| compound | space group | system | functional | net magnetic moment μ [μ_B/atom] |
|---|---|---|---|---|
| Ni3FeSi2 | No. 164 | at p = 3 GPa | WC | 0.14 |